First-principles data

| Crystal | Symmetry | System | Method | Result |
|---|---|---|---|---|
| SrYCuS3 | P21/m | (010) surface, 3.9 Å film | DFT-PBEsol | electron affinity (EA) 2.9 eV |
| SnPt$_{3}$La$_{2}$Si$_{4}$ | No. 115 | - | DFT-r2SCAN | unit cell dimension a 4.325 Å; unit-cell parameter c 10.23 Å |
| NbHf$_{4}$C$_{2}$N$_{3}$(110) slab | No. 107 | d$_{slab}$ = 9.0 Å | DFT-r2SCAN | mean nearest-neighbour (NN) spacing 2.161 Å; z$_{max}$ − z$_{min}$ of the slab's atomic positions 6.968 Å; minimum interatomic distance 2.038 Å |
| InZr$_{5}$ | No. 189 | Pb at the In position, 1-in-6 replacement | DFT-r2SCAN | unit cell dimension a 5.555 Å; unit-cell parameter c 5.181 Å; mean dopant–neighbour distance over the 12 closest atoms 3.190 Å; volume change per atom 0.235 % |